Calculations on GaCuYCa [F4̄3m] with r²SCAN yield an E_form of -0.36 eV atom⁻¹.
With AM05, we obtain for Ga8P7As [F-43m] (remark: doubtful: it includes the strain energy of another functional's geometry) an E_form of -0.40 eV atom⁻¹.
Calculations on Rh₃Pd [P4/mmm] with LDA (remark: doubtful: it includes the strain energy of another functional's geometry) yield an E_form of 0.06 eV atom⁻¹.
With GGA-PBEsol, we obtain for Pt₅Fe₄ [I4/mmm] an E_form of -0.13 eV atom⁻¹.
Calculations on Sr2NaO2Br [R-3m] with SevenNet-l3i5 (machine-learned potential) yield an E_form of -2.18 eV atom⁻¹.
Calculations on ceria (CeO2) [Fm-3m] with HSE06 yield an E_form of -3.69 eV atom⁻¹. Experiment gives it a formation enthalpy of -260.2 kcal/mol (fluorite, 298 K).
Calculations on TaVP₂ [Pmc2₁] with PET-MAD-S 1.6 (machine-learned potential) yield an E_form of -0.87 eV atom⁻¹.
Calculations on CaRbCsBrI₃ [Imm2] with LDA yield an E_form of -1.97 eV atom⁻¹.
With r2SCAN+rVV10, we obtain for HfSi₂ [P6₂22] an E_form of -0.49 eV atom⁻¹.
Calculations on Al₅CoY [P4/mmm] with r2SCAN+rVV10 yield an E_form of -0.46 eV atom⁻¹.
With optB88-vdW, we obtain for Ti3Au2Ga [P4/mmm] an E_form of -0.44 eV atom⁻¹.
With LDA, we obtain for GaAgZnCa [F4̄3m] an E_form of -0.22 eV atom⁻¹.
With GGA-PBEsol, we obtain for AgGeSb [P6₃mc] an E_form of 0.21 eV atom⁻¹.
With SevenNet-0 (machine-learned potential), we obtain for ordered Mg₁.₇₅Zn₀.₂₅Sn [P4̄3m] an E_form of -0.14 eV atom⁻¹.
With GGA-PBEsol, we obtain for IrAuS₂ [R3̄m] an E_form of -0.36 eV atom⁻¹.
Calculations on Mo3In [P4/mmm] with r2SCAN+SOC yield an E_form of 0.24 eV atom⁻¹.
With PET-OMAD-S (machine-learned potential), we obtain for SnPb₃SeTe₃ [P4/mmm] an E_form of -0.38 eV atom⁻¹.
With WC, we obtain for In₃Rh₂Sc₃ [P6̄2m] (remark: doubtful: it includes the strain energy of another functional's geometry) an E_form of -0.72 eV atom⁻¹.
Calculations on ordered In₀.₅Al₀.₅Se [Cc] with mBEEF yield an E_form of -0.69 eV atom⁻¹.
Calculations on Ti₃ScN₄ [Cmmm] with r²SCAN yield an E_form of -2.00 eV atom⁻¹.
Calculations on BaIBr [Pnma] with optB88-vdW (remark: doubtful: it includes the strain energy of another functional's geometry) yield an E_form of -2.48 eV atom⁻¹.
Calculations on Pb₂SnS₂I₂ [C2/m] with HSE06 yield an E_form of -0.58 eV atom⁻¹.
With HSE06, we obtain for MgCa₃O₄ [Pmmm] an E_form of -2.90 eV atom⁻¹.
With BLYP, we obtain for Cs3Ag3Sb2 [R-3m] (remark: doubtful: it includes the strain energy of another functional's geometry) an E_form of -0.42 eV atom⁻¹.
Calculations on TiSn₂S₃Se₃ [P3m1] with r2SCAN+D3(BJ)-ATM yield an E_form of -0.79 eV atom⁻¹.
With WC, we obtain for CaGeTeSe [P2/m] an E_form of -0.91 eV atom⁻¹.
With r2SCAN-L, we obtain for MgCs₂H₄ [I4/mmm] an E_form of -0.33 eV atom⁻¹.
Calculations on CuSbS₄ [C2/c] with LDA yield an E_form of 0.03 eV atom⁻¹.
With r2SCAN+SOC, we obtain for TaSi4C5 [P3m1] an E_form of -0.18 eV atom⁻¹.
With r2SCAN+rVV10, we obtain for PbSbO₂I [P2₁/m] an E_form of -1.32 eV atom⁻¹.
With WC, we obtain for CdZn2Ga [P4/mmm] an E_form of 0.09 eV atom⁻¹.
With PET-OMAD-S (machine-learned potential), we obtain for SnCs₂Cl₂I₂ [I4/mmm] an E_form of -1.47 eV atom⁻¹.